DFT results

According to HSE06, La on Si's site near the interface of amorphous La2O3 on amorphous SiO2 (6.1 Å into the amorphous SiO2 from interface 1, at a site bonded to 4 O) (remark: one site in one model; shallow levels aren't counted) has a stable defect charge from VBM to CBM of amorphous La2O3 of -1 e.